Q: What does r²SCAN+SOC give for beta′-Mg$_{9}$Si$_{5}$ (remark: doubtful: it includes the strain energy of another functional's geometry)?
A: The formation energy per atom is -0.13 eV per atom.

Task: estimate the r²SCAN result for VCoO$_{4}$ (C2/m, No. 12).
Answer: formation energy per atom -1.99 eV per atom

Task: estimate the r²SCAN result for Al$_{5}$NbTi$_{2}$ (I4/mmm, No. 139).
Answer: formation energy per atom -0.44 eV per atom

Task: estimate the HSE result for Ga$_{5}$Sr (P6/mmm, No. 191) (remark: doubtful: it includes the strain energy of another functional's geometry).
Answer: formation energy per atom -0.25 eV per atom

Task: estimate the r²SCAN result for Co4Ni5Cu (Cm).
Answer: formation energy per atom 0.03 eV per atom

Q: What does PET-MAD-S 1.6 (machine-learned potential) give for Ag$_{3}$Zr$_{4}$ (I4/mmm, No. 139)?
A: The formation energy per atom is -0.11 eV per atom.

Task: estimate the r²SCAN+rVV10 result for Rh$_{7}$V$_{3}$ (C2/m, No. 12).
Answer: formation energy per atom -0.40 eV per atom

Task: estimate the r²SCAN result for SnAu$_{3}$Pd$_{4}$ (I4/mmm, No. 139).
Answer: formation energy per atom -0.29 eV per atom

Task: estimate the HSE result for Ba2Ti13O22 (Cmce) (remark: doubtful: the cell isn't fully relaxed).
Answer: formation energy per atom -3.08 eV per atom

Q: What does r²SCAN give for BiIn$_{2}$Ti$_{5}$ (I4/mmm, No. 139)?
A: The formation energy per atom is -0.21 eV per atom.

Task: estimate the MACE-MPA-0 (machine-learned potential) result for AlAu$_{8}$ (C2/m, No. 12).
Answer: formation energy per atom -0.10 eV per atom

Task: estimate the r²SCAN+D3(BJ)-ATM+SOC result for BiCdCsBr$_{6}$ (P312, No. 149) (remark: doubtful: it includes the strain energy of another functional's geometry).
Answer: formation energy per atom -1.32 eV per atom

Task: estimate the HSE result for AlRuCoNb$_{2}$ (C2/c, No. 15).
Answer: formation energy per atom -0.18 eV per atom

Task: estimate the optB86b-vdW result for La2PbI2 (P-3m1).
Answer: formation energy per atom -1.35 eV per atom

Experimentally, MnF2 (P42/mnm) has a formation enthalpy of -189 kcal/mol (single crystal, 298 K).
Task: estimate the r²SCAN+rVV10 result for cotunnite-type MnF$_{2}$ (Pnma, No. 62) (remark: not the ground state).
Answer: formation energy per atom -2.88 eV per atom

Q: What does GGA-PBEsol give for ordered Zn$_{0.5}$Cd$_{0.5}$S (Pm, No. 6)?
A: The formation energy per atom is -0.70 eV per atom.